First-principles data

Q: What does HSE06 hybrid DFT give for Tc substituting for Si in 4H-carborundum (Si_h site, net magnetic moment 1 μB when the charge is 0 and 0 μB when it is -1)?
A: The transition level above valence band (0/-1) is 2.42 eV and the transition level below conduction band (0/-1) is 0.72 eV.

Task: estimate the RPBE on rescaled rev-vdW-DF2 geometries result for a single substitutional Ta impurity in the surface plane of W(100) (remark: the same calculation in rev-vdW-DF2 missed its lab check on pure metals; a whole plane shifted sideways, so it may depend on the slab's size).
Answer: substitution energy (Ta taken from solid Ta, W returned to solid W) -0.66 eV and segregation energy (from the like site 4.6 Å deep, negative if this site is favored) -0.40 eV

Task: estimate the r2SCAN+rVV10 result for a surface N atom (bonded to H and Si, and to Si of the adsorbate; donating an H bond to N; level with the adsorbate-free surface's top heavy atom) beside the adsorbed product of the step N-H* + SiH2I2 → N-SiH2I* + HI on β-Si3N4(0001) with 6.0 NH2 and 6.0 NH per nm² (coverage 0.67 per nm²) (remark: the product may have lower forms).
Answer: bond length N-H 1.03 Å, bond length N-Si 1.74 Å, bond length N-Si (to the adsorbate) 1.68 Å and hydrogen-bond length from H to its acceptor (donated to N) 1.89 Å

Q: What does a mean-field microkinetic model on r2SCAN+rVV10//rev-vdW-DF2 (worse than guessing on published processes) give for RuF5/Al(C2H5)3 thermal ALD of RuAl (RuF5 dosed first) on Al-terminated RuAl(100) (doses: 10 Pa for 2 s then 100 Pa for 10 s, with 5 s purges) (remark: this model missed its lab check; saturation is unsure, as dense layers rebuild the surface; no growth of RuAl, with solid AlF3 favoured; that may be false, as this functional puts deposition too far uphill; the co-reactant alone keeps depositing its own metal; not yet steady)?
A: The net Al growth per cycle (400 °C) is -0.017 atoms/nm² and the net Ru growth per cycle (400 °C) is 0.00 atoms/nm².

Task: estimate the r2SCAN+rVV10 result for (Gd, Ti)-codoped HfO$_{2}$ in the antipolar Pbca structure (12.5% and 6.25% cation substitution, respectively, with compensating vacancies at 3.12% of O sites) (relaxed lattice parameters and positions (zero stress), one Hf$_{26}$Gd$_{4}$Ti$_{2}$O$_{62}$ SQS, no configurational averaging).
Answer: mean Bader charge of Gd 2.21 e, mean Bader charge of Hf 2.72 e, mean Bader charge of Ti 2.32 e and mean Bader charge of O -1.36 e

Q: What does DFT (PBEsol) give for the band of the skeletal bend at Mo bonded to three N and O (mixed with the skeletal bend at C bonded to three C and N; the lower in wavenumber of 2 such; 2 modes per cell) at the reacting site after the step O-H* + Mo(NtBu)2(NMe2)2 → O-Mo(NtBu)2(NMe2)* + HNMe2 on α-cristobalite SiO$_{2}$(101) with a single-silanol density of 4.9 nm⁻² (computational cell 1.6 nm² in area) (remark: not checked against measurements; the product may have lower forms; less sure, as it couples to atoms that were held; rough, from few k-points)?
A: The infrared intensity (per cell, summed over both in-plane directions) is 8.3 km/mol.

Task: estimate the transition-state theory on r2SCAN+rVV10 result for the reaction Cl* + SiMe3* → SiMe3Cl (ligand's removal by a reducing agent's fragment; following SiMe3Cl → SiMe3* + Cl*; the grafted Si is bonded to one Al of the surface) on pristine Al(111) surface (slab model with a 1.10 nm² lateral cell) (remark: not checked against measurements).
Answer: log10 of the rate constant of crossing the barrier in s⁻¹ (100 °C) -5.0, log10 of the rate constant of crossing the barrier in s⁻¹ (200 °C) -1.4, log10 of the rate constant of crossing the barrier in s⁻¹ (300 °C) 1.0 and log10 of the rate constant of crossing the barrier in s⁻¹ (400 °C) 2.6

Q: What does r2SCAN on HSE06 geometries give for Ag substituting for Ga in indium gallium zinc oxide (InGaZnO$_{4}$) [P2/m, no. 10] (Ga and Zn ordered in rows, charge -1, spin 1/2, about Cs symmetry, nucleus: Ga with 5 O at 1.90 to 1.97 Å, 3.08 Å from the atom with the most spin)?
A: The quadrupole coupling eQVzz/h of ⁶⁹Ga is -10.7 MHz and the net spin on the atom (in its Voronoi cell) is -0.002 electrons.

Q: What does r2SCAN + harmonic transition-state theory give for a Ge dangling bond (backed by two Ge and one O) near the interface of GeO2 on Ge(001) (0.9 Å into the Ge from interface 1, total charge 0, reaction: Ge-H + H′2 → Ge-H′ + HH′) (remark: one path at one site in one model; an end point may not be fully relaxed; more than one step, with one saddle converged; only H's modes are counted; no tunnelling; not checked against measurements)?
A: The kinetic isotope effect on the forward rate, hydrogen over deuterium (at 125 °C) is 2.8 and the kinetic isotope effect on the forward rate, hydrogen over deuterium (at 400 °C) is 2.4.

Task: estimate the rev-vdW-DF2 result for an ordered monolayer of the thiol C11H25NS (R-SH → RS* + ½ H2, R = 11-aminoundecyl) on clean gold (111) surface (5.49 molecules/nm², 2 per cell) (remark: not checked against measurements; without the metal adatoms that real thiolates bind; without the herringbone reconstruction).
Answer: reaction energy per molecule (from the uncoated surface and the gas, negative if favourable) -1.40 eV and reaction energy per area (from the uncoated surface and the gas, negative if favourable) -7.7 eV/nm²

Task: estimate the r2SCAN meta-GGA result for hcp Ru (11$\bar{2}$3)[1$\bar{1}$00] symmetric tilt grain boundary containing P (A = 0.83 nm² per solute) (remark: this method missed its lab check).
Answer: segregation energy from a substitutional site in bulk Ru (negative if bound) (most stable site) -1.71 eV

Q: What does ωB97X-D3(BJ) give for gaseous SF5Br⁻ (doublet, anion of: bromopentafluorosulfur)?
A: The Hirshfeld charge on the S atom is 0.42 e, the least positive Hirshfeld charge on one F atom is -0.21 e, the most positive Hirshfeld charge on one F atom is -0.16 e, the Hirshfeld charge on the Br atom is -0.42 e, the Hirshfeld spin population on the S atom is 0.22 and the lowest Hirshfeld spin population on one F atom is 0.00.

Task: estimate the r2SCAN+rVV10 result for the reaction Si-CH3 + HF → Si-F + CH4 of one molecule with one Si-CH3 bond in hydrogenated amorphous SiC with 42 atomic percent hydrogen (simulated as Si$_{40}$C$_{44}$H$_{60}$) (at one 1.88 Å bond picked as typical, with the attacked Si bonded to 1 H and 3 C, and the leaving C to 3 H and 1 Si at angles of 109°, 111° and 115° to the bond, with the molecule beside it, before it reacts) (remark: the glass is a bond-switching model).
Answer: distance from the attacked Si to the leaving C 1.88 Å, distance from the attacked Si to the molecule's F 3.30 Å, distance from the molecule's F to the transferred H 0.97 Å and distance from the leaving C to the transferred H 3.96 Å

Q: What does DFT (PBEsol) give for baddeleyite-type TiO2 with 6 Zr for Ti in 8 formula units (one SQS supercell, lattice and ions fully relaxed) (remark: not checked against measurements; these methods wrongly put other TiO2 phases below rutile; the baddeleyite-type cell's phonons weren't tested)?
A: The energy relative to the rutile phase is -149.8 meV per formula unit.

Q: What does r2SCAN+rVV10 give for B-doped wurtzite AlN with B on 16.7% of cation sites (uniform switching path through layered-hexagonal, (0001) film, ε$_{biax}$ = 0%, one quasirandom Al$_{40}$B$_{8}$N$_{48}$ cell) (remark: not checked against measurements)?
A: The switching barrier is 364.4 meV per formula unit and the energy of the reversed state relative to the start, with the dopants left in place is 1.4 meV per formula unit.

Q: What does r2SCAN+rVV10 give for the removal of one surface atom as IrBr3(g) on initially bare Ir(111), after adsorbing 5.2 Br per nm² (0.76 nm² cell) (remark: not checked against measurements; an upper bound)?
A: The removal energy (at the easiest site found, with any ligands taken from the surface) is 8.74 eV.